DFT results

Task: estimate the DFT-HSE06 result for a 2D slab of yttrium oxybromide (YOBr).
Answer: IP 8.09 eV

Task: estimate the PBE+D3 result for a 2D slab of gallium(II) sulfide (GaS).
Answer: IP 6.30 eV

Q: What does HSE06@PBE give for a sheet of BiSbSTe2 (+3% biaxial strain in its plane) (remark: doubtful)?
A: The IP is 5.60 eV.

Q: What does RPBE+D3 give for a 2D slab of Bi2Se2Te (biaxial in-plane strain ε = +1.6%)?
A: The IP is 5.94 eV.

Q: What does PW91 give for a sheet of BN?
A: The IP is 5.85 eV.

Q: What does DFT-PBE give for a sheet of WS2 (-1% biaxial strain in its plane)?
A: The IP is 5.64 eV.

Task: estimate the DFT-PBEsol result for a 2D slab of cadmium lead oxide CdPb3O4 (remark: doubtful).
Answer: IP 3.88 eV

Task: estimate the DFT (LDA) result for a sheet of Cu2TeS4.
Answer: IP 5.65 eV

Task: estimate the HSE06@PBE result for a 2D slab of As4P3Br3 (uniaxial strain of +1.2% parallel to the shortest primitive vector) (remark: doubtful).
Answer: IP 5.78 eV

Q: What does HSE06@PBE give for a 2D slab of sodium hexachloroniobate (NaNbCl6)?
A: The IP is 8.63 eV.

Q: What does PBE+D3(BJ) give for a 2D slab of SrBrI (remark: doubtful)?
A: The IP is 6.99 eV.

Task: estimate the r2SCAN+D3(BJ) result for a 2D slab of InScSe2Te (remark: doubtful).
Answer: IP 5.29 eV

Q: What does AM05 give for a 2D slab of Sn3TiS7Se?
A: The IP is 6.37 eV.

Q: What does DFT-HSE06 give for a sheet of ScSb3Se2Te4 (remark: doubtful)?
A: The IP is 5.16 eV.

Q: What does DFT-PBE give for a sheet of NiBr2?
A: The IP is 6.03 eV.

Q: What does MS2 give for a 2D slab of cadmium selenide (CdSe)?
A: The IP is 5.17 eV.

Task: estimate the DFT-HSE06 result for a 2D slab of antimony triiodide (SbI3).
Answer: IP 6.75 eV

Task: estimate the DFT (LDA) result for a 2D slab of ZrHfN2Br2 (in-plane uniaxial ε = +3%, ⊥ shortest lattice translation).
Answer: IP 6.44 eV

Task: estimate the DFT-PBE result for a 2D slab of silicon phosphide (SiP) (cell parameters taken from GeP).
Answer: IP 5.73 eV

Q: What does PBE0@PBE give for a sheet of Hf3S4Se2 (+1% uniaxial strain in its plane, at right angles to a shortest lattice vector)?
A: The IP is 6.81 eV.

Task: estimate the HSEsol result for a sheet of HfSnS2Se2 (+1.5% uniaxial strain along a shortest lattice vector, other dimensions held) (remark: doubtful).
Answer: IP 6.50 eV

Task: estimate the AM05 result for a 2D slab of ordered W0.5Mo0.5S2 (uniaxial strain of +2% parallel to the shortest primitive vector).
Answer: IP 5.79 eV

Task: estimate the DFT-PBEsol result for a 2D slab of indium gallium telluride InGa5Te6.
Answer: IP 5.01 eV

Task: estimate the r2SCAN+SOC result for a sheet of WSeTe (remark: doubtful).
Answer: IP 5.26 eV

Task: estimate the WC result for a 2D slab of GeSSe (remark: doubtful).
Answer: IP 6.29 eV

Task: estimate the DFT-HSE06 result for a 2D slab of ordered Sb2S1.5Se1.5 (biaxial in-plane strain ε = +2%) (remark: doubtful).
Answer: IP 6.11 eV

Q: What does DFT-r2SCAN give for a 2D slab of W2HfS3Se3 (biaxial in-plane strain ε = +0.5%) (remark: doubtful)?
A: The IP is 5.87 eV.

Q: What does rev-vdW-DF2 give for a 2D slab of BaGeO2?
A: The IP is 3.24 eV.

Task: estimate the DFT (LDA) result for a 2D slab of SnGeSeTe (uniaxial strain of +1.6% parallel to the shortest primitive vector, no Poisson relaxation) (remark: doubtful).
Answer: IP 4.27 eV

Task: estimate the DFT (LDA) result for a 2D slab of tungsten ditelluride (WTe2) (biaxial in-plane strain ε = -1.5%).
Answer: IP 4.74 eV

Q: What does LAK give for a sheet of MoS2 (+2% biaxial strain in its plane)?
A: The IP is 5.98 eV.

Q: What does DFT-PBE give for a 2D slab of SnSSe (remark: doubtful)?
A: The IP is 6.07 eV.